| compound | symmetry | system | method | remark | result |
|---|---|---|---|---|---|
| ZrTa2C | Cmmm | interstitial Si | DFT (r2SCAN) | with one C atom pushed out of its site, with the framework broken | single-atom silicon binding energy in the host -1.71 eV |
| V2GaC MAX phase | - | Si_i | DFT (r2SCAN) | - | single-atom silicon binding energy in the host -2.60 eV; volume occupied by a single inserted Si atom 12.8 Å^3; change in the cell's net magnetic moment due to a single silicon interstitial 0.00 μ_B |
| Zr6O | P-31m | Si_i | DFT (r2SCAN) | - | single-atom silicon binding energy in the host -0.43 eV; volume occupied by a single inserted Si atom 22.7 Å^3; change in the cell's net magnetic moment due to a single silicon interstitial 0.00 μ_B |
| Ti8GeSi7 | P-1 | Si_i | DFT (r2SCAN) | - | single-atom silicon binding energy in the host -3.67 eV; volume occupied by a single inserted Si atom 17.7 Å^3; change in the cell's net magnetic moment due to a single silicon interstitial 0.00 μ_B |
| HfZr5N4 | C2/m | Si_i | DFT (r2SCAN) | - | single-atom silicon binding energy in the host -0.67 eV; volume occupied by a single inserted Si atom 17.0 Å^3; change in the cell's net magnetic moment due to a single silicon interstitial 0.00 μ_B |
| alpha-Si3N4 | P31c | Si_i | DFT (r2SCAN) | - | single-atom silicon binding energy in the host -6.20 eV; volume occupied by a single inserted Si atom 7.5 Å^3; change in the cell's net magnetic moment due to a single silicon interstitial 2 μ_B |
| Gd2W4O15 | P21/c | Si_i | DFT (r2SCAN) | with the framework broken | single-atom silicon binding energy in the host -1.15 eV |
| Ru2Ge3 | Pbcn | Si_i | DFT (r2SCAN) | may include the filling of a band | single-atom silicon binding energy in the host -3.16 eV |
| BaNi12B6 | R-3m | interstitial Si | DFT (r2SCAN) | with one B atom pushed out of its site, with the framework broken | single-atom silicon binding energy in the host -0.51 eV |
| Sc2MgO | R-3m | Si_i | DFT (r2SCAN) | - | single-atom silicon binding energy in the host -0.29 eV; volume occupied by a single inserted Si atom 12.8 Å^3; change in the cell's net magnetic moment due to a single silicon interstitial 0.00 μ_B |
| ZrNbC2 | R-3m | Si_i | DFT (r2SCAN) | - | single-atom silicon binding energy in the host -4.40 eV; volume occupied by a single inserted Si atom 17.8 Å^3; change in the cell's net magnetic moment due to a single silicon interstitial 0.00 μ_B |
| Zr2Ta2C3 | C2/m | Si_i | DFT (r2SCAN) | - | single-atom silicon binding energy in the host -2.01 eV; volume occupied by a single inserted Si atom 12.2 Å^3; change in the cell's net magnetic moment due to a single silicon interstitial 0.00 μ_B |
| In2Mo3O12 | Pbcn | Si_i | DFT (r2SCAN) | with the framework broken | single-atom silicon binding energy in the host 0.19 eV |
| Sr2Fe2OSe2F2 | I4/mmm | interstitial Si | DFT (r2SCAN) | with the framework broken | single-atom silicon binding energy in the host -2.98 eV |
| Ta3AlC | Cmcm | Si_i | DFT (r2SCAN) | with one C atom pushed out of its site, with the framework broken | single-atom silicon binding energy in the host -3.83 eV |
| ErNi2Al3 | P6/mmm | interstitial Si | DFT (r2SCAN) | 4f moments left out | single-atom silicon binding energy in the host -0.72 eV; volume occupied by a single inserted Si atom 13.4 Å^3; change in the cell's net magnetic moment due to a single silicon interstitial 0.00 μ_B |
| ThFeAsN | P4/nmm | Si_i | DFT (r2SCAN) | - | single-atom silicon binding energy in the host -2.68 eV; volume occupied by a single inserted Si atom 20.4 Å^3; change in the cell's net magnetic moment due to a single silicon interstitial 0.00 μ_B |
| MnFeCo6 | Amm2 | interstitial Si | DFT (r2SCAN) | with the framework broken | single-atom silicon binding energy in the host -2.65 eV |
| PrMg5 | P6/mmm | interstitial Si | DFT (r2SCAN) | with the framework broken | single-atom silicon binding energy in the host 0.41 eV |
| Zr2BN | Cmcm | Si_i | DFT (r2SCAN) | with one B atom pushed out of its site, with the framework broken | single-atom silicon binding energy in the host -1.57 eV |
| Sc3Ge2 | P4/mbm | Si_i | DFT (r2SCAN) | with a doubt in its output | single-atom silicon binding energy in the host -0.69 eV |
| Ti7SiN8 | Fm-3m | Si_i | DFT (r2SCAN) | sensitive to the k-mesh, with the framework broken | single-atom silicon binding energy in the host -5.76 eV |
| Sc2Zn3Ga3 | Pmmm | Si_i | DFT (r2SCAN) | with one Zn atom pushed out of its site, with the framework broken | single-atom silicon binding energy in the host 0.12 eV |
| Zr4SiC3 | P63/mmc | Si_i | DFT (r2SCAN) | with the framework broken | single-atom silicon binding energy in the host 0.20 eV |